RbAgSnTe3 in P21/m, #11
functional: r2SCAN+rVV10
formation energy from the elements: -0.5 eV atom⁻¹

YNi4Pt in F-43m, #216
functional: r²SCAN
number of 4d electrons per yttrium atom in filled states: 2.4
occupied Y 4d band center relative to the Fermi level: -2.81 eV
number of 3d electrons per nickel atom in filled states: 8.8
occupied Ni 3d band center relative to the Fermi level: -1.77 eV
number of 5d electrons per platinum atom in filled states: 9.0
occupied Pt 5d band center relative to the Fermi level: -3.06 eV